transition-state theory on r2SCAN+rVV10 gives a lone Cu adatom on two epitaxial Pt monolayers strained to the in-plane lattice of the underlying Ru(0001) (remark: not checked against measurements; the added element's arrangement is assumed; only a scale, as the barrier is under 3 kT) an adatom hop rate per path along the easy diffusion direction at 400 °C of 1.4e+11 s⁻¹.

transition-state theory on RPBE with r2SCAN+rVV10's prefactor gives a lone Cu adatom on the Pt-alloyed W(110) surface, with Pt in 25% of top-layer sites (remark: not checked against measurements; the added element's arrangement is assumed) an adatom hop rate per path along the easy diffusion direction at 25 °C of 2.1e+06 s⁻¹, an adatom hop rate per path along the easy diffusion direction at 100 °C of 3.2e+07 s⁻¹, an adatom hop rate per path along the easy diffusion direction at 250 °C of 7.3e+08 s⁻¹ and an adatom hop rate per path along the easy diffusion direction at 400 °C of 4.1e+09 s⁻¹.

transition-state theory on PBEsol with r2SCAN+rVV10's prefactor predicts that a single Sb adatom on Cu(111) (remark: the same calculation in r2SCAN+rVV10 missed its lab check on barriers; only a scale, as the barrier is under 3 kT) has an adatom hop rate per path along the easy diffusion direction at 25 °C of 3.6e+11 s⁻¹, an adatom hop rate per path along the easy diffusion direction at 100 °C of 4.9e+11 s⁻¹, an adatom hop rate per path along the easy diffusion direction at 250 °C of 6.8e+11 s⁻¹ and an adatom hop rate per path along the easy diffusion direction at 400 °C of 8.1e+11 s⁻¹.

transition-state theory on r2SCAN+rVV10 with RPBE's prefactor gives an individual Bi atom on the (0001) surface of Co (remark: this method missed its lab check on barriers; the program warned about an electronic state; only a scale, as the barrier is under 3 kT) an adatom hop rate per path along the easy diffusion direction at 25 °C of 8e+10 s⁻¹, an adatom hop rate per path along the easy diffusion direction at 100 °C of 1.2e+11 s⁻¹, an adatom hop rate per path along the easy diffusion direction at 250 °C of 2.1e+11 s⁻¹ and an adatom hop rate per path along the easy diffusion direction at 400 °C of 2.7e+11 s⁻¹.